DFT results

| formula | space group | case | theory | remark | result | lab value |
|---|---|---|---|---|---|---|
| MnFePtNi | Pmmm | +2.4% biaxial strain in the (001) plane | DFT (LDA) | - | cell volume per atom 12.0 A^3/atom | - |
| PdFe2Ru | P4/mmm | - | DFT (PBE) | doubtful | a-axis lattice constant 3.049 Å; c lattice constant 5.856 Å; calculated density 9.736 g/cm3; average nearest-neighbour interatomic distance 2.592 Å; shortest Fe nearest-neighbour distance 2.577 Å; longest Fe bond length in the first coordination shell 3.049 Å | - |
| GdCl3 | P6_3/m | - | DFT (r2SCAN) | - | maximum spin magnetic moment on a single atom 6.766 μB | - |
| Ga3AlAs4 | P-4m2 | +2% biaxial strain in the (001) plane, other dimensions held | PBE0+D4 | - | calculated energy band gap 1.78 eV | Ga0.75Al0.25As (alloy, F-43m): band gap = 1.81 eV (film, 300 K, direct, reflectivity) |
| MnAg2Si2O6 | Fdd2 | - | PBE+U | - | formation energy from the elements -2.20 eV per atom | - |
| ScInS3 | - | nanosheet, same cell size and shape as BiScS3 | PBE+D3(BJ) | - | calculated Eg^dir 1.182 eV | - |
| TaLi7O6 | R3 | -1.5% strain applied along the [0001] axis | DFT (LDA) | - | calculated energy band gap 4.42 eV | - |
| ordered Zr0.5Ti0.5Si | Pmm2 | at 10 GPa | DFT (PBE) | doubtful | longest Ti bond length in the first coordination shell 2.870 Å | - |
| fluorite-type CoSi2 | Fm-3m | [001], [110] shear strain component = +3% | DFT (LDA) | - | density of states N(E) averaged over approximately EF ± 0.2 eV 0.337 states/eV per atom; average Fermi velocity 7.457 10⁵ m/s; strain energy 3.544 meV atom⁻¹; σ_shear 2.982 GPa | - |
| Sr2H3I | P-3m1 | -2% strain applied along the [1-100] axis | DFT (LDA) | doubtful | CBM effective mass 0.60 m_0 | - |
| ordered WGe0.5Si1.5 | Cmmm | at 7.5 GPa | DFT (PBEsol) | - | density of states N(E) averaged over approximately EF ± 0.4 eV 0.148 states/eV per atom | - |
| Ca4SbNbS8 | C2/m | - | PET-OMat-S (machine-learned potential) | - | B0 40 GPa | - |
| AlLu2As3 | P-6m2 | - | PET-MAD-S 1.6 (machine-learned potential) | without LO-TO splitting | ω_max(Γ) 299 1/cm | - |
| Ni3Pd | C2/m | +2.4% strain applied along the [001] axis | revPBE | - | density of states N(E) averaged over approximately EF ± 0.2 eV 1.689 states/eV per atom; spin polarization near the Fermi level -80.43 %; maximum spin magnetic moment on a single atom 0.747 μB | - |
| GeBi3SbTe7 | P3m1 | - | rev-vdW-DF2 | - | calculated Eg^dir 0.319 eV | - |
| LuRbSbI | R3m | at 4 GPa | DFT (PBE) | - | cell volume per atom 34.2 A^3/atom | - |
| SrBaF2Cl2 | Imma | - | HSE06@PBE | - | calculated energy band gap 7.10 eV | - |
| B2 AlNi | - | at 2 GPa | DFT (PBEsol) | - | a-axis lattice constant 2.852 Å; calculated density 6.133 g/cm3; average nearest-neighbour interatomic distance 2.470 Å; shortest Ni nearest-neighbour distance 2.470 Å; longest Ni bond length in the first coordination shell 2.470 Å; dilatation ΔV/V -1.119 % | AlNi (B2, Pm-3m) at ambient pressure: a = 2.88 Å (kappa-iii precipitate in cast nickel-aluminium bronze); AlNi (Pm-3m) at ambient pressure: density = 5.86 g/cm³ |
| Li2Ba2CS | P-6m2 | - | DFT (PBEsol) | - | formation energy from the elements -0.41 eV per atom | - |
| TlCoCsF6 | Imma | - | PBE+U | - | net magnetization 0.00 μ_B/atom | - |
| Ta2Cr3CN4 | Amm2 | - | PET-OMat-S (machine-learned potential) | - | cell volume per atom 9.3 A^3/atom | - |
| GaInSSe | - | nanosheet | PBE+D4 | - | ionization potential (IP) 5.75 eV | - |
| AgCoZr4 | I422 | - | DFT (PBEsol) | - | calculated energy band gap 0.00 eV | - |
| BaBiS2F | P4/nmm | - | rev-vdW-DF2 | doubtful | frequency of the lowest Γ-point optical mode (negative values denote imaginary frequencies) -420.4 1/cm | - |
| SnPtS | P2_13 | - | DFT (PBEsol) | - | cell volume per atom 19.0 A^3/atom | - |
| BiSbI6 | - | nanosheet | revPBE | - | mh* (harmonic average over directions) 7.468 m_0 | - |
| ScCrB2O6 | R-3 | - | PBE+U | - | formation energy from the elements -3.03 eV per atom | - |
| SnTaSr2O6 | P4/mmm | - | MACE-MPA-0 (machine-learned potential) | - | C44 55.97 GPa; Hill-averaged Poisson ratio 0.160; longitudinal wave speed cL in a polycrystal 4.848 km/s; S-wave velocity of the polycrystalline material 3.085 km/s; elastic Debye temperature θD 418.4 K | - |
| BaSrTiRuO6 | P4mm | -0.75% biaxial strain in the (110) plane | DFT (PBE) | - | density of states N(E) averaged over approximately EF ± 0.2 eV 0.386 states/eV per atom; strain energy 1.633 meV atom⁻¹; mean in-plane stress σ∥ (positive = tensile) -2.499 GPa | - |
| BAl5N5P | P3m1 | +1.6% uniaxial strain along [0001] | DFT (LDA) | - | cell volume per atom 10.7 A^3/atom | - |
| Ti3SrBa2O9 | Cmmm | - | rigid-ion Morse (force field) | without LO-TO splitting | ω_max(Γ) 694 1/cm | - |
| BiSbS3 | - | nanosheet | DFT (PBE) | - | average in-plane Young's modulus of the sheet 69.54 N/m | - |